InGaAs<sub>2</sub>, arsenic recoil atom, CuAu-ordered zinc blende structure, bonded to 2 Ga and 2 In, 144-atom cell at 0 K, kicked along [-1 0.89 0.53], 12° from pointing at a bonded neighbour, on a line that passes 0.5 Å from the Ga atom 2.4 Å ahead / r2SCAN molecular dynamics (remark: not checked against measurements; from the kinematics of one head-on collision with a free atom) / minimum incident Xe ion energy to transfer the threshold displacement energy (any surviving defect): 11.2 eV / minimum incident electron energy to transfer the threshold displacement energy (any surviving defect): 279 keV